Computed values

r2SCAN meta-GGA predicts that a Si dangling bond (backed by two Si and one O) near the interface of HfO2 on Si(001) (0.6 Å into the Si from interface 2, the lower (001) face of Si against HfO2, total charge -1, reaction: Si-H + H in a bond of the channel → bare Si + H2) (remark: one path at one site in one model; the bonds that change differ from those named; an end point may not be fully relaxed; the reactants have a lower arrangement; the same calculation in HSE06 missed its lab check) has an energy of the initial state relative to the neutral dangling bond alone, H2 in the gas and an electron at the conduction edge of Si of -0.08 eV.